Calculated properties

| formula | symmetry | method | volume per atom [Å3/atom] |
|---|---|---|---|
| Rh2Al2Ge | C2/m, monoclinic | DFT-r2SCAN | 15.3 |
| Hf6Co4Cu5Au | Amm2, orthorhombic | DFT-r2SCAN | 15.5 |
| PdAuIn4 | P4/mmm | DFT-PBEsol | 22.2 |
| Ba2SnTe3 | C2/c | DFT-r2SCAN | 41.1 |